Calculated properties

| Crystal | Symmetry | Method | Result |
|---|---|---|---|
| tetragonal InCu2Y2 | P4/mbm | r2SCAN | hyperbolic bandwidth 0.00 eV; CIE 1976 a,b chroma 6; L* value 73; red–green coordinate a* 6; color coordinate b* 0.00; smallest principal plasma frequency ħω_p 3.30 eV |
| monoclinic BaSb3 | C2/m | r²SCAN+rVV10 | hyperbolic bandwidth 0.02 eV; CIE 1976 a,b chroma 2; L* value 74; red–green coordinate a* 0.00; color coordinate b* -2; smallest principal plasma frequency ħω_p 0.99 eV |
| tetragonal InTe | I4/mcm | r²SCAN+rVV10 | hyperbolic bandwidth 0.00 eV; CIE 1976 a,b chroma 6; L* value 74; red–green coordinate a* -2; color coordinate b* -6; flat-surface solar absorptance 58 % |
| CaCdIn4Sn2 | P4/mmm | r2SCAN | hyperbolic bandwidth 0.00 eV; CIE 1976 a,b chroma 0.00; L* value 93; red–green coordinate a* 0.00; color coordinate b* 0.00; smallest principal plasma frequency ħω_p 5.72 eV |
| cubic Ru3NbC | Pm-3m | r2SCAN | hyperbolic bandwidth 0.00 eV; CIE 1976 a,b chroma 4; L* value 83; red–green coordinate a* -1; color coordinate b* -4; smallest principal plasma frequency ħω_p 4.28 eV |
| rhombohedral Li3Ge | R-3m | r2SCAN | hyperbolic bandwidth 0.00 eV; CIE 1976 a,b chroma 10; L* value 62; red–green coordinate a* 0.00; color coordinate b* -10; smallest principal plasma frequency ħω_p 4.53 eV |
| monoclinic SrSb2 | P21/m | r2SCAN | hyperbolic bandwidth 0.00 eV; CIE 1976 a,b chroma 4; L* value 74; red–green coordinate a* 0.00; color coordinate b* -4; flat-surface solar absorptance 53 % |
| ZrMoP2 | Imm2 | r2SCAN | hyperbolic bandwidth 0.00 eV; CIE 1976 a,b chroma 4; L* value 77; red–green coordinate a* -2; color coordinate b* 4; smallest principal plasma frequency ħω_p 1.29 eV |
| tetragonal TlRb2Po6 | P4/mmm | r²SCAN+rVV10 | hyperbolic bandwidth 2.89 eV; CIE 1976 a,b chroma 5; L* value 86; red–green coordinate a* -1; color coordinate b* 5; smallest principal plasma frequency ħω_p 0.44 eV |
| Nb2PtAl | Fm-3m | r2SCAN | hyperbolic bandwidth 0.00 eV; CIE 1976 a,b chroma 7; L* value 78; red–green coordinate a* -2; color coordinate b* 6; smallest principal plasma frequency ħω_p 4.78 eV |
| rhombohedral Th2CTe | R-3m | r2SCAN | hyperbolic bandwidth 0.00 eV; CIE 1976 a,b chroma 8; L* value 62; red–green coordinate a* 6; color coordinate b* -5; flat-surface solar absorptance 53 % |
| tetragonal Al2Pt2Ca | P4/nmm | r²SCAN+rVV10 | hyperbolic bandwidth 0.00 eV; CIE 1976 a,b chroma 9; L* value 86; red–green coordinate a* 0.00; color coordinate b* 9; smallest principal plasma frequency ħω_p 3.40 eV |
| monoclinic Hg5H2ClF2 | C2/m | r²SCAN+rVV10 | hyperbolic bandwidth 4.16 eV; CIE 1976 a,b chroma 2; L* value 74; red–green coordinate a* 1; color coordinate b* 2; smallest principal plasma frequency ħω_p 0.38 eV |
| CaAuAl | Pnma | r2SCAN | hyperbolic bandwidth 0.00 eV; CIE 1976 a,b chroma 5; L* value 77; red–green coordinate a* 3; color coordinate b* -4; smallest principal plasma frequency ħω_p 3.46 eV |
| SrAg2Sn2 | I4/mmm | r²SCAN+rVV10 | hyperbolic bandwidth 0.00 eV; CIE 1976 a,b chroma 8; L* value 71; red–green coordinate a* 1; color coordinate b* -8; smallest principal plasma frequency ħω_p 4.90 eV |
| cubic Pt2Ge | Fm-3m | r2SCAN | hyperbolic bandwidth 0.00 eV; CIE 1976 a,b chroma 11; L* value 81; red–green coordinate a* -5; color coordinate b* 10; smallest principal plasma frequency ħω_p 6.31 eV |
| cubic AuAgMg2 | Fm-3m | r2SCAN | hyperbolic bandwidth 0.00 eV; CIE 1976 a,b chroma 5; L* value 92; red–green coordinate a* -4; color coordinate b* -3; smallest principal plasma frequency ħω_p 8.35 eV |
| hexagonal GaCdLi | P63/mmc | r2SCAN | hyperbolic bandwidth 0.00 eV; CIE 1976 a,b chroma 1; L* value 86; red–green coordinate a* -1; color coordinate b* -1; smallest principal plasma frequency ħω_p 5.90 eV |
| Ti2GaN | P63/mmc | r²SCAN+rVV10 | hyperbolic bandwidth 0.00 eV; CIE 1976 a,b chroma 4; L* value 79; red–green coordinate a* -4; color coordinate b* 1; smallest principal plasma frequency ħω_p 3.63 eV |
| tetragonal Pt2SrSi2 | P4/nmm | r²SCAN+rVV10 | hyperbolic bandwidth 0.00 eV; CIE 1976 a,b chroma 17; L* value 82; red–green coordinate a* -4; color coordinate b* 16; smallest principal plasma frequency ħω_p 2.46 eV |
| tetragonal InPd2Lu2 | P4/mbm | r2SCAN | hyperbolic bandwidth 0.00 eV; CIE 1976 a,b chroma 3; L* value 77; red–green coordinate a* 0.00; color coordinate b* 3; smallest principal plasma frequency ħω_p 3.32 eV |
| tetragonal Ta2Si | I4/mcm | r²SCAN+rVV10 | hyperbolic bandwidth 0.00 eV; CIE 1976 a,b chroma 1; L* value 77; red–green coordinate a* -1; color coordinate b* 0.00; smallest principal plasma frequency ħω_p 3.35 eV |
| YZrSb | I4/mmm | r²SCAN+rVV10 | hyperbolic bandwidth 0.00 eV; CIE 1976 a,b chroma 1; L* value 71; red–green coordinate a* 1; color coordinate b* 1; smallest principal plasma frequency ħω_p 2.52 eV |
| SrAu5 | P6/mmm | r2SCAN | hyperbolic bandwidth 0.00 eV; CIE 1976 a,b chroma 12; L* value 82; red–green coordinate a* 5; color coordinate b* 11; smallest principal plasma frequency ħω_p 5.12 eV |
| orthorhombic AuMg2Ca | Cmcm | r2SCAN | hyperbolic bandwidth 0.00 eV; CIE 1976 a,b chroma 7; L* value 84; red–green coordinate a* 6; color coordinate b* -4; smallest principal plasma frequency ħω_p 3.82 eV |
| D023 InPd3 | - | r2SCAN | hyperbolic bandwidth 0.00 eV; CIE 1976 a,b chroma 7; L* value 84; red–green coordinate a* 0.00; color coordinate b* 7; smallest principal plasma frequency ħω_p 3.14 eV |
| C15 LuRh2 | Fd-3m | r²SCAN+rVV10 | hyperbolic bandwidth 0.00 eV; CIE 1976 a,b chroma 4; L* value 84; red–green coordinate a* 3; color coordinate b* 3; smallest principal plasma frequency ħω_p 3.85 eV |
| VCoB3 | Cmcm | r2SCAN | hyperbolic bandwidth 0.00 eV; CIE 1976 a,b chroma 2; L* value 77; red–green coordinate a* 2; color coordinate b* -1; smallest principal plasma frequency ħω_p 2.70 eV |
| KNaBi2 | P21/c | r²SCAN+rVV10 | hyperbolic bandwidth 0.00 eV; CIE 1976 a,b chroma 6; L* value 71; red–green coordinate a* 0.00; color coordinate b* 6; flat-surface solar absorptance 60 % |
| CaPd2P2 | I4/mmm | r²SCAN+rVV10 | hyperbolic bandwidth 0.00 eV; CIE 1976 a,b chroma 4; L* value 71; red–green coordinate a* -1; color coordinate b* 4; smallest principal plasma frequency ħω_p 4.48 eV |
| SrPd2Al2 | I4/mmm | r2SCAN | hyperbolic bandwidth 0.00 eV; CIE 1976 a,b chroma 16; L* value 89; red–green coordinate a* -4; color coordinate b* 16; smallest principal plasma frequency ħω_p 5.48 eV |
| tetragonal Hg3I | I4/mmm | r²SCAN+rVV10 | hyperbolic bandwidth 0.34 eV; CIE 1976 a,b chroma 2; L* value 72; red–green coordinate a* 2; color coordinate b* 1; smallest principal plasma frequency ħω_p 0.71 eV |